Simulation summary

trigonal As2CaV2 (space group #164), ε_biax = +1.5% in the (0001) plane, all other strains zero by SevenNet-0 (machine-learned potential) -> strain energy 3.777 meV/atom, mean in-plane stress σ∥ (positive = tensile) 1.957 GPa
trigonal Al2GaN3 (space group #156), +1% strain applied along the [0001] axis by PBEsol -> electron effective mass 0.24 m_0
PtCoSi2 (space group Pmn21) by PBEsol -> E_form -0.7 eV atom⁻¹
rhombohedral Na2NbO6Ta (space group #146), +1% strain applied along the [0001] axis by PBEsol -> electron effective mass 0.75 m_0
monoclinic GeSi3Ti3V (space group #6) by PBEsol -> average volume per atom 14 Å3/atom
InS2Tl-II (space group #166), +4.5% shear deformation between [0001] and [11-20] by LDA -> minimum optical phonon frequency ω_min at the Γ point (imaginary modes negative) 37.64 1/cm
Li2TaSbO6 (space group C2/m) by LDA -> average Sb-site bond length (6 nearest neighbors) 1.996 Å
In2GaSb3 (space group P3m1), -3% uniaxial strain along [0001] by PBEsol -> lattice constant a 4.552 Å, c 10.75 Å, density 5.723 g/cm3, mean nearest-neighbour distance 2.719 Å, shortest In–X distance (X in the first shell) 2.780 Å, longest In–neighbour distance in the first coordination sphere 2.788 Å
GeSiO4 (space group Cmmm) by PBE -> E_form -2.1 eV atom⁻¹
tetragonal HfO4Si (space group #141), +3.38% shear deformation between [100] and [001] by PBE -> calculated band gap Eg 5.3 eV [expt.: unstrained HfO4Si (amorphous): band gap = 6.0 eV]
rhombohedral GeO6SnZn2 (space group #146) by PBE -> electron effective mass 0.18 m_0
Zr6PtZn (space group Pm-3) by PBEsol -> density of electronic states g(E) within roughly 0.2 eV on either side of the Fermi level 1.264 states/eV per atom
orthorhombic BiBrO (space group #62), (001) plane strained biaxially by +1.5% by PBEsol (remark: without LO-TO splitting) -> highest Γ-point phonon frequency 477 1/cm
monoclinic LuScSe8Ta2 (space group #8) by PET-MAD-S 1.6 (machine-learned potential) -> average volume per atom 27 Å3/atom
tetragonal SbSn (space group #123), +1.5% strain applied along the [110] axis by PBE -> minimum optical phonon frequency ω_min at the Γ point (imaginary modes negative) 19.60 1/cm
rhombohedral Cd7S6Se (space group #160) by MS2 -> electron effective mass 0.13 m_0
β-Ga2O3, +2% strain along [010], no Poisson relaxation by r2SCAN -> calculated band gap Eg 2.4 eV [expt.: unstrained Ga2O3 (C2/m): band gap = 4.9 eV (bulk)]
monoclinic PtS4Sn (space group #10) by GW (G₀W₀@PBE) -> calculated smallest valence-to-conduction band gap at the same k-point 1.837 eV
Hf2IrAgSn2 (space group R3m) by PET-OMat-S+D3(BJ) (machine-learned potential) -> average volume per atom 21 Å3/atom
tetragonal Al2Mo (space group #141), at p = 4 GPa by PBE -> density of electronic states g(E) within roughly 0.4 eV on either side of the Fermi level 0.764 states/eV per atom
monoclinic AsB3NP (space group #8) by MACE-MPA-0 (machine-learned potential) -> compression modulus 196 GPa
monoclinic Ge2HfN8Si3 (space group #8) by HSE06@PBE -> calculated band gap Eg 2.9 eV
trigonal CNb2 (space group #164), (0001) plane strained biaxially by +0.5% by r2SCAN -> minimum optical phonon frequency ω_min at the Γ point (imaginary modes negative) 153.0 1/cm
pyrochlore In2O7Si2, at p = 6 GPa by HSE03 -> calculated smallest valence-to-conduction band gap at the same k-point 4.138 eV
HfTa3Si2Ge2 (space group Pm) by r2SCAN -> average volume per atom 16 Å3/atom
hexagonal B2NP (space group #187) by RPBE (remark: doubtful: it includes the strain energy of another functional's geometry) -> E_form 0.2 eV atom⁻¹
rhombohedral GeSb2Se2Te2 (space group #160) by vdW-DF-cx (remark: doubtful: the gap is so narrow that the bands may be crossed or inverted) -> calculated band gap Eg 0.1 eV
tetragonal Ag2O4PbPd (space group #119), at p = 4.5 GPa by PBEsol -> calculated band gap Eg 0.0 eV
tetragonal Br6Cs2SrZn (space group #87) by PET-OMat-S+D3(BJ) (machine-learned potential) -> c44 6.43 GPa
Ag2PbSnSe4 (space group I-4) by HSE06@PBE -> calculated band gap Eg 1.1 eV
trigonal CdMg2O6Zn3 (space group #156), ε_biax = +2.4% in the (11-20) plane, all other strains zero by PBEsol -> mean nearest-neighbour distance 2.166 Å, shortest Mg–X distance (X in the first shell) 2.134 Å, longest Mg–neighbour distance in the first coordination sphere 2.172 Å
cubic Ag3Mg (space group #221), fixed MgPd3 cell by r2SCAN -> mean nearest-neighbour distance 2.781 Å, average Ag-site bond length (12 nearest neighbors) 2.781 Å